Task: estimate the r2SCAN, for one domain at 0 K result for Zr3GeO7 [R3m].
Answer: magnitude of d_33 along [001] 2.7 pC/N